Crystal & Symmetry & Functional & Heat of formation [eV atom⁻¹] \\
\hline
Na4H4TeSSe2 & Cm & GGA-PBEsol & -0.56 \\